{"formula": "TaWS4", "sg": "P-6m2", "case": "I substituting for S (next to 3 Ta), 1 in 16", "xc": "optB86b-vdW", "density of states within about 0.4 eV of the Fermi level [states/eV per atom]": 0.256}
{"formula": "HfTi2NbN4", "sg": "P3m1", "xc": "PBEsol", "density of states within about 0.4 eV of the Fermi level [states/eV per atom]": 0.392}